DFT results

DFT (LDA) predicts that ordered Cd0.5Mg0.5S0.5Se0.5(11-20) surface (R3m, rhombohedral) (8.3 Å film) has an ionization energy of 6.2 eV.
MACE-MPA-0 (machine-learned potential) gives the (010) surface of TaNbCN (Cm) (9.0 Å film) an E_surf of 2.3 J/m^2.
DFT-PBEsol predicts that CaC2-type lanthanum dicarbide(110) surface (11.0 Å film) has a near-Fermi-level density of states (DOS, window half-width ≈ 0.2 eV) of 0.353 states/eV per atom.
r2SCAN+rVV10 gives YbSi(001) surface (Cmcm, orthorhombic) (11.5 Å film) (remark: doubtful: it includes the strain energy of another functional's geometry) an E_surf of 1.1 J/m^2.
HSE06@PBE gives a nanosheet of ordered InSe0.5S0.5 (P63mc, hexagonal) (3 layers) a calculated band gap of 1.6 eV.
DFT-PBEsol predicts that α-lithium aluminate has a lattice parameter along the a axis of 2.802 Å and a c lattice constant of 14.19 Å. Experiment gives it a = 2.801, c = 14.214 Å (α, NaHF2 type).
HSE03 predicts that a nanosheet of H2FeO2 (P-3m1, trigonal) (3 layers) has a largest single-site spin moment (m_max) of 3.692 Bohr magnetons.
r2SCAN+D3(BJ) gives a sheet of In3Ga3Se5Te (Cm) (1 layer) (remark: doubtful) a hole effective mass (harmonic mean over directions) of 6.067 mₑ.
RPBE predicts that a (0001) surface slab of Ir2Ni (about 13 Å thick ({111} on the underlying cubic axes), with Rh for the outermost Ir) has a calculated band gap of 0.0 eV.
MACE-MPA-0 (machine-learned potential) gives C replacing N (C_N) in Zr2N (P42/mnm, tetragonal) (1 in 8) a substitutional energy of 1.9 eV.
PW91 predicts that the (110) surface of rock-salt TiN (Fm-3m) (7.5 Å film) has a calculated band gap of 0.0 eV. Experimentally, bulk TiN (rock-salt (B1), Fm-3m) has a band gap of 0 eV (a metal, no gap).
mBJ gives ordered Ba0.5Sr0.5Zr0.5Ti0.5O3 (Pmmm, orthorhombic) an electron effective mass of 0.82 mₑ.
HSE06@PBE predicts that Ca replacing Sr (Ca_Sr) in fluorite-type strontium chloride (Fm-3m, cubic) (1 in 16) has a calculated maximum gap around the Fermi energy of 6.547 eV and a calculated highest occupied to lowest unoccupied eigenvalue gap of 6.547 eV. When undoped SrCl2 (Fm-3m) is measured, the band gap is 7.5 eV.
WC predicts that ordered Hf0.25Zr0.5Ti0.25SO (C2, monoclinic) has a V/N of 18 Å^3/atom.
DFT-PBEsol predicts that rock-salt lutetium monosulfide(110) surface (9.4 Å film) has a mean nearest-neighbor separation of 2.613 Å, a separation of the film's two opposite outermost atomic planes of 7.668 Å and a shortest interatomic contact of 2.553 Å.
PBE+D3(BJ) gives SnPb3CGe3 (Amm2, orthorhombic) (remark: doubtful: it includes the strain energy of another functional's geometry) an E_f of 0.6 eV atom⁻¹.
rev-vdW-DF2 gives Bi replacing Mo (Bi_Mo) in ordered W0.5Mo0.5Se1.5Te0.5 (P3m1, trigonal) (1 in 4) a lattice parameter along the a axis of 3.402 Å, a c lattice constant of 13.55 Å, a mean dopant-site bond length (CN = 6) of 2.924 Å and an atomic volume change ΔΩ/Ω0 of 4.269 %.
MS2 predicts that the (11-20) surface of Cd2SeTe (P3m1) (9.1 Å film) has a conduction band minimum below the vacuum level of 4.0 eV.
WC gives a (110) surface slab of indium monotelluride (about 11 Å thick, with Pb for the outermost In) an electron work function of 4.0 eV.
DFT (LDA) predicts that Br replacing I (Br_I) in antimony sulfoiodide (Pnma, orthorhombic) (1 in 8) (remark: doubtful: it includes the strain energy of another functional's geometry) has a substitutional energy of -0.2 eV.
DFT-PBEsol predicts that L10-ordered MnGa(110) surface (7.6 Å film) has a mean nearest-neighbor separation of 2.581 Å, a separation of the film's two opposite outermost atomic planes of 5.979 Å and a shortest interatomic contact of 2.548 Å.
SevenNet-l3i5 (machine-learned potential) gives ScGaIn2O6 (R3, rhombohedral) a bulk modulus B of 165 GPa.
DFT-PBEsol predicts that FeNi2Al3 (P-3m1, trigonal) has a near-Fermi-level density of states (DOS, window half-width ≈ 0.4 eV) of 0.614 states/eV per atom, a G_Hill of 57.66 GPa, a Young's modulus (Voigt–Reuss–Hill average) of 156.2 GPa, a highest Gamma-point phonon wavenumber of the calculated cell of 358.1 cm⁻¹, a ħω_p (directional average) of 4.525 eV and an in-plane Drude plasma frequency of 4.603 eV.
DFT-PBE predicts that ordered CeAlGe0.5Si0.5 (Imm2, orthorhombic) has a spin polarization ratio near the Fermi energy of 78.42 % and a largest single-site spin moment (m_max) of 0.789 Bohr magnetons.